Simulation summary

Compound, Symmetry, Case, Functional, Remark, Result
Sc substituting for one Ir atom at a depth of 2.2 Å in Ir(111), -, -, r2SCAN+rVV10 on rescaled rev-vdW-DF2 geometries, the same calculation in rev-vdW-DF2 missed its lab check on pure metals, "substitution energy (Sc taken from solid Sc, Ir returned to solid Ir) -2.96 eV; segregation energy (from the like site 4.4 Å deep, negative if this site is favored) -0.73 eV"
an O vacancy near the interface of amorphous SiO2 on amorphous InGaZnO4 (model 2), -, 0.4 Å into the amorphous SiO2 from interface 1, TASK, one site in one model; a metastable level in HSE06; includes a wider rearrangement of the stack; the same calculation in HSE06 missed its lab check, transition level above valence band of amorphous InGaZnO4 (+2/+1) 1.00 eV; transition level above valence band of amorphous InGaZnO4 (+1/0) 0.63 eV
amorphous Ga-Zn mixed oxide with a molar Ga-to-Zn ratio of 1:2, -, "O atom (bonded to 1 Ga and 3 Zn; 3.80 Å from the defect) at an O vacancy holding two H (charge 0; as two H on metals; the missing O was bonded to 2 Ga and 1 Zn; nearest metals Ga at 1.8 Å, Zn at 2.0 Å, Zn at 2.5 Å, Zn at 2.6 Å and Zn at 3.5 Å)", r2SCAN, such values missed their lab check; a learned potential made the glass; includes a lasting rearrangement of the glass, quadrupole coupling C_Q of ¹⁷O 2.93 MHz; field-gradient asymmetry η 0.85
monoclinic HfO2, P21/c, "N on O's site next to interstitial H, on the O site with 3 Hf neighbours at a mean 2.08 Å, net spin 1 μB at charge +3 and 0 μB at charge +2, in a metastable form at charge +3", DD-r2SCAN, it has rearranged away from the named sites; one charge is never the lowest (negative U); the pair isn't bound at some charges; such values missed their lab check, vertical emission energy if radiative (electron capture at charge +3) 4.11 eV
diffusion of the interstitial H along the Σ5 (310)[001] symmetric tilt grain boundary in diamond-cubic Si, -, charge 0, DD-PBE0, not checked against measurements, migration barrier (along [1-30]) 0.55 eV
rutile TiO2, P42/mnm, "hydrogen interstitial next to a hydrogen interstitial, charge 0, spin 1, about C1 symmetry, nucleus: O with 3 Ti at 1.89 to 2.04 Å and 1 H at 2.02 Å, 5.73 Å from the atom with the most spin", r2SCAN on HSE06 geometries, -, quadrupole coupling eQVzz/h of ¹⁷O -1.16 MHz; net spin on the atom (in its Voronoi cell) 0.010 electrons
β-Si3N4(0001) with 6.0 NH2/nm² and 6.0 NH/nm², -, "band of the bend of NH bonded to two Si (the highest in wavenumber of 4 such; one mode per cell) at the reacting site after the step N-HfCl3* + NH3 → N-HfCl2(NH2)* + HCl (earlier: HfCl4 binds at N-H and loses Cl as HCl), 1.5 nm² cell", r2SCAN+rVV10, not checked against measurements; the product may have lower forms, "infrared intensity (per cell, field normal to the surface) 0.0 km/mol"
InGaZnO4 in the amorphous phase, -, "O atom (bonded to 1 Ga and 3 Zn; 2.94 Å from the defect) at an O vacancy (charge 0; the missing O was bonded to 3 In and 1 Zn; nearest metals Zn at 1.6 Å, In at 2.0 Å, In at 2.3 Å, In at 2.5 Å and Zn at 3.0 Å)", r2SCAN, not checked against measurements; a learned potential made the glass; with the core hole its sign may differ, initial-state O 1s binding-energy shift (relative to its element's mean in the defect-free film) 0.79 eV; initial-state O 1s binding-energy shift (relative to the same atom without the defect) 0.01 eV
a single Cu adatom on Cu(100) with Pb in a quarter of its top layer, -, -, transition-state theory on PBEsol with r2SCAN+rVV10's prefactor, "not checked against measurements; the adatom is metastable, as it's lower once it enters or rearranges the surface; the added element's arrangement is assumed", rate per path of hopping in the easiest direction (25 °C) 66000 s⁻¹; rate per path of hopping in the easiest direction (100 °C) 2.4e+06 s⁻¹; rate per path of hopping in the easiest direction (250 °C) 1.4e+08 s⁻¹; rate per path of hopping in the easiest direction (400 °C) 1.4e+09 s⁻¹
CuAl2, I4/mcm, P on Cu's site, LAK + defect scattering theory, not checked against measurements, residual resistivity in the dilute limit (averaged over directions) 6.21 μΩ cm per at.%
Zr3NiO, Cmcm, "r2SCAN structure, axes a < c < b", r2SCAN, -, "product ρλ of resistivity and mean free path (constant mean free path, along a) 12.3 ×10⁻¹⁶ Ω m²; product ρλ of resistivity and mean free path (constant mean free path, along b) 19.4 ×10⁻¹⁶ Ω m²; product ρλ of resistivity and mean free path (constant mean free path, along c) 17.6 ×10⁻¹⁶ Ω m²; product ρλ of resistivity and mean free path (constant mean free path, from the conductivity's mean over directions) 15.8 ×10⁻¹⁶ Ω m²"
gaseous AlH2I, -, 10 Pa in 100 Pa of N2, unimolecular rate theory on CCSD(T)//PBE0-D3(BJ), the same calculation in ωB97M-V missed its lab check on main-group rates, log10 of the total one-step unimolecular decomposition rate in s⁻¹ (100 °C) -24.0; log10 of the total one-step unimolecular decomposition rate in s⁻¹ (200 °C) -16.6; log10 of the total one-step unimolecular decomposition rate in s⁻¹ (300 °C) -11.8; log10 of the total one-step unimolecular decomposition rate in s⁻¹ (400 °C) -8.5; temperature at which the total one-step unimolecular decomposition rate reaches 0.01 s⁻¹ 760 °C
TiN, Fm-3m, "randomly placed Si atoms on Ti sites, 12.0 per 100 lattice sites, or 24% of the Ti sites", PBEsol, -, density of states at the Fermi level 0.37 states/(eV atom)
GaAs, F-43m, "Te_As at the As core of the 90° Shockley partial dislocation, Burgers vector 1/6⟨112⟩, line along ⟨110⟩, glide plane (111), core structure: glide set, with the double-period reconstruction, one defect per 16.0 Å of line", HSE06 on r2SCAN geometries, not checked against measurements, "most stable charge state (at the core, Fermi level at mid-gap) -1 e; most stable charge state (in the bulk, Fermi level at mid-gap) 1 e"
a-SiO2 after densification, -, "one CH4 molecule, at one cell's lowest site, centred 2.91 Å from the nearest atom of the undisturbed glass, closest contact H to O 2.46 Å, at rest", r2SCAN+rVV10, the glass is a bond-switching model, harmonic wavenumber of the guest with the glass held still (7th highest mode) 1330 cm-1; harmonic wavenumber of the guest with the glass held still (8th highest mode) 1320 cm-1; harmonic wavenumber of the guest with the glass held still (9th highest mode) 1310 cm-1; harmonic wavenumber of the guest with the glass held still (10th highest mode) 380 cm-1; harmonic wavenumber of the guest with the glass held still (11th highest mode) 250 cm-1; harmonic wavenumber of the guest with the glass held still (12th highest mode) 230 cm-1
beta-Ga2O3, C2/m, "nitrogen interstitial, charge +1, spin 1, about Cs symmetry", HSE06, -, net spin on all the Ga atoms 0.10 electrons; net spin on all the N atoms 1.07 electrons; net spin on all the O atoms 0.83 electrons